First-principles data

r2SCAN+rVV10 predicts that C14H13N3O3 (Cc, No. 9) has a per-atom electron population of the occupied N(2p) states of 3.4 and a nitrogen 2p band centre (filled states only, valence band top at zero) of -5.27 eV.

r2SCAN+rVV10 shifted to the HSE06 gap predicts that CeCs3Er3Se8 (R-3m, No. 166) has a long-wavelength refractive index of 2.28, an optical dielectric constant of 5.19, a n at 589 nm of 2.53, a static electronic birefringence of 0.171, a birefringence at 589 nm of 0.355 and a direct absorption edge (α = 1 μm⁻¹) of 2.29 eV.

r2SCAN predicts that Co2Pt (Cmcm, No. 63) has a saturation magnetization of 1.31 T and an electron spin polarisation at εF of -49 %.

r2SCAN gives B2NbPd2Ta (Amm2, No. 38) a Re εr at 633 nm wavelength of 8.0 and an imaginary part of the dielectric constant at a wavelength of 633 nm of 24.

r2SCAN+rVV10 gives As3SeSn4 (Cmmm, No. 65) an intensity reflection coefficient at 450 nm of 69 %, an intensity reflection coefficient at 550 nm of 73 %, an intensity reflection coefficient at 633 nm of 67 % and an intensity reflection coefficient at 650 nm of 65 %.

r2SCAN+rVV10 predicts that C20H12Br5I (P-1, No. 2) has an average net Bader charge per C atom of -0.03 e, an average net Bader charge per H atom of 0.08 e, an average net Bader charge per I atom of 0.15 e and an average net Bader charge per Br atom of -0.10 e.

r2SCAN+rVV10 gives K2NpZr2S6 (C2/m) a Zr NQCC (absolute value) of 4.48 MHz and a highest pure quadrupole resonance frequency of zirconium of 1.32 MHz.

r2SCAN+rVV10 gives Cl6CuPbTl2 (I4mm, No. 107) a net magnetic moment μ of 0.00 Bohr magnetons per atom.

r2SCAN predicts that Hf3Ni2Ta (Fmm2, No. 42) has a ρλ product along the least favorable axis of 25.8 ×10⁻¹⁶ Ω m².

r2SCAN+rVV10 gives S2Te4W3 (P3m1, No. 156) a volume of 23.5 Å³/atom.

r2SCAN gives BaGa3Rh (Imma, No. 74) an absorptive part ε2 of the interband dielectric function averaged from 800 to 2500 nm of 26.

r2SCAN gives Al2Ca6FN (Fm-3m, No. 225) a heat of formation of -1.04 eV per atom.

r2SCAN gives Ru3Ta2Y (P4/mmm, No. 123) a volume of 17.2 Å³/atom.

r2SCAN+rVV10 shifted to the HSE06 gap predicts that C16H12K2O6 (P21/c, No. 14) has a refractive index along the b axis at 589 nm of 1.60, a refractive index at 589 nm at 30° to the c axis of 1.79 and a principal refractive index at 589 nm (12° from a) of 1.91.

r2SCAN+rVV10 gives C9H5N3S (P-1, No. 2) a shortest C–H distance of 1.08 Å, a nearest-neighbour spacing d(N–N) of 1.30 Å, a shortest C–N distance of 1.31 Å, a nearest-neighbour spacing d(C–C) of 1.37 Å and a shortest C–S distance of 1.72 Å.

r2SCAN gives CuGaV2 (Pmmm, No. 47) (remark: With all its spins parallel, the crystal lies 117 meV per spin above this order in r2SCAN, which is far less than in the model. So its spins don't follow the model, and none of these values can be relied on) an average spin moment per V atom including induced moments of 1.53 μB.